DFT (r2SCAN) gives the Mn_Mo-O_i pair in cubic Mo [No. 229] (108-site supercell, 1.88 Å apart, sharing no host neighbours, O beside 5 Mo) a shortest oxygen-molybdenum distance of 1.97 Å.